Calculated properties

HSE06 predicts that HfTi3O8 (space group P2/m) has a calculated widest band gap in the vicinity of the Fermi level of 3.584 eV and a calculated highest occupied to lowest unoccupied eigenvalue gap of 3.584 eV.